wurtzite gallium nitride [P6_3mc], vacancy–lithium defect pair (V_N–Li_Ga), charge 0, spin 1/2, about Cs symmetry, nucleus: Ga with 4 N at 1.94 to 1.97 Å, 3.08 Å from the atom with the most spin, mean of 2 alike by HSE06 (remark: this charge is never the stable one; rough, as it's sensitive to the k-mesh; the isotropic part lacks core polarization) -> smallest-magnitude principal value of the ⁶⁹Ga hyperfine tensor 25.5 MHz, middle principal value of A(⁶⁹Ga) by magnitude 25.8 MHz, largest-magnitude principal value of the ⁶⁹Ga hyperfine tensor 30.3 MHz